Calculated properties

PBEsol gives adsorbed Sb cluster of size n = 4 on Si(111) whose top Si atoms each carry one H (lowest form found, unreacted with the surface) (remark: the same calculation in r2SCAN+rVV10 missed its lab check; a cluster changed between flat and heaped in this method; the flat form isn't level) a cluster binding energy per atom with respect to atoms in vacuum (> 0 if bound) of 2.66 eV.
HSE06+D3(BJ)//r2SCAN+rVV10 gives Ti_6 cluster adsorbed on a freestanding MoS2 monolayer with a top-side S vacancy concentration of 1/16 (lowest form found, unreacted with the surface) (remark: the same calculation in r2SCAN+rVV10 missed its lab check; rests on an intact structure that is metastable against reacting with the surface; the flat form isn't level) a cluster binding energy per atom with respect to atoms in vacuum (> 0 if bound) of 3.76 eV.